| formula | system | theory | remark | result |
|---|---|---|---|---|
| a-SiO2 with an OH site density of 4.1 sites/nm² | reaction O-[C4H12NSi]* + MoCp2H2 → O-MoH(C5H5)2* + [C4H12NSi]H (MoCp2H2 = bis(cyclopentadienyl)dihydridomolybdenum) at a full inhibitor layer of bis(dimethylamino)dimethylsilane (bound by SiMe2(NMe2)2 + H* → SiC4H12N* + C2H7N; 2.1 per nm²), 1.45 nm² periodic slab model | ωB97M-V//r²SCAN+rVV10 | not checked against measurements; one patch of a glass that a learned potential made; the slab has a lower form | energy change of reaction from isolated reactants to adsorbed products 0.74 eV; reaction energy between isolated reactants and isolated products 1.29 eV |
| the reaction AlH(CH3)2* + RuF5* → AlH(CH3)2F* + RuF4* on Al-terminated RuAl(100) | - | rev-vdW-DF2 | this method puts whole depositions too far uphill | energy of reaction with all species adsorbed separately -2.11 eV |
| the reaction MoO(PhEt)* → MoO* + PhEt* on Mo(111) | PhEt: ethylbenzene | r²SCAN+rVV10//rev-vdW-DF2 | this method puts whole depositions too far uphill | energy of reaction with all species adsorbed separately 0.27 eV |
| a-Si3N4 surface bearing 4.3 NH2 groups and 4.3 NH groups per nm² | reaction N-H* + Ru(tmm)(CO)3 → N-Ru(CO)3(tmm·H)* (Ru(tmm)(CO)3 = tricarbonyl(trimethylenemethane)ruthenium) at a full inhibitor layer of 2,2,6,6-tetramethyl-3,5-heptanedione (enol) (bound by Hthd + NH2* → C11H19O2* + NH3; 1.7 per nm²), less one molecule per cell,, 1.16 nm² periodic slab model | optB88-vdW//r²SCAN+rVV10 | not checked against measurements; its edge-sharing tetrahedra may be unusually reactive; one patch of a glass that a learned potential made; the reference layer relaxed to a lower form; the slab has a lower form | energy change of reaction from isolated reactants to adsorbed products -0.36 eV |
| Cl* + H2* → H* + HCl* on Ir(111) | - | RPBE//rev-vdW-DF2 | not checked against measurements | energy of reaction with all species adsorbed separately 0.18 eV |
| bare ruthenium(0001) | reaction EtI → I* + C2H5* (EtI = iodoethane), 1.01 nm² periodic slab model | r²SCAN+rVV10 | not checked against measurements | energy change of reaction from isolated reactants to adsorbed products -3.34 eV |
| reaction Co(acac)2* + H* → Co(acac)* + Hacac* on Si-terminated CoSi2(111) | Hacac: acetylacetone (enol), acac: acetylacetonate | RPBE//rev-vdW-DF2 | this method puts whole depositions too far uphill | energy of reaction with all species adsorbed separately -0.75 eV |
| the reaction CH3CH2CHC* → CH3CHCHC* + H* on Si-terminated NbSi2(10-12) | - | rev-vdW-DF2 | not checked against measurements | energy of reaction with all species adsorbed separately -0.20 eV |
| W(CH3)Cl4(ads) → WCl4(ads) + CH3(ads) on W(110) | - | rev-vdW-DF2 | this method puts whole depositions too far uphill | energy of reaction with all species adsorbed separately -0.60 eV |
| NH3* + F* → NH2* + HF* step on the (110) surface of IrAl with mixed Al/Ir termination | - | RPBE//rev-vdW-DF2 | not checked against measurements | energy of reaction with all species adsorbed separately 0.89 eV |
| the reaction AlI* → Al* + I* on Al-terminated Al3Ti(110) | - | rev-vdW-DF2 | this method puts whole depositions too far uphill | energy of reaction with all species adsorbed separately 0.14 eV |
| SiHCl* dissociation to SiCl* + H* at the (0001) surface of cobalt | - | optB88-vdW//rev-vdW-DF2 | not checked against measurements | energy of reaction with all species adsorbed separately -0.55 eV |